{"formula": "MgCuIn4", "sg": "I4/mcm, no. 140", "case": "Ag_Mg, site fraction 1/4", "xc": "TM", "remark": "doubtful: it includes the strain energy of another functional's geometry", "energy of substitution [eV]": -0.02}
{"formula": "SrGa4O7", "sg": "C2/c, no. 15", "case": "Sc_Ga (site 2 of 2), site fraction 1/8", "xc": "LDA", "remark": "doubtful: it includes the strain energy of another functional's geometry", "energy of substitution [eV]": -3.38}